Computed values

We ran HSE06 hybrid DFT on the (101) surface of Mo$_3$Nb$_2$Ti [#123] (12.0 Å thick film) (remark: doubtful: it includes the strain energy of another functional's geometry) and found that its surface energy γ is 2.85 J m-2.

When the (010) surface of In2Al2PSb3 [Cm] (8.7 Å film) is calculated with DFT-LDA (remark: doubtful: it includes the strain energy of another functional's geometry), the surface energy γ is 0.62 J m-2.

When the (110) surface of ZnZrSc$_2$ [#123] (4.5 Å thick film) is calculated with r2SCAN meta-GGA, the surface energy γ is 1.27 J m-2.

When the (100) surface of GaScY [#62] (7.6 Å thick film) is calculated with HSE06 hybrid DFT (remark: doubtful: it includes the strain energy of another functional's geometry), the surface energy γ is 1.35 J m-2.